Calculated properties

Q: What does r2SCAN give for monoclinic Ge₂ScSbTe₅(010) surface (Cm, #8) (8.9 Å slab)?
A: The calculated band gap is 0.3 eV.